DFT results

1. ScCrO2(OH)2 [Fdd2]: r2SCAN E_f -2.33 eV atom⁻¹
2. CuCoF6 [C2]: r²SCAN+U E_f -1.88 eV atom⁻¹